First-principles data

We ran r2SCAN+rVV10 on Pt(111) (Fm-3m)/YRh2(111) (Fd-3m) and found that its work of separation per unit area is 4.67 J/m2, its shortest nearest-neighbour distance across the interface is 2.65 Å and its contact potential across the interface is 2.18 eV.